First-principles data

compound  space group  case  functional  energy relative to the unstrained structure [meV/atom]  ⟨σ∥⟩ (tension positive) [GPa]
Mo₃WO₁₂  P1, No. 1  (001) plane strained biaxially by +3%  PET-OMAD-S (machine-learned potential)  2.450  0.459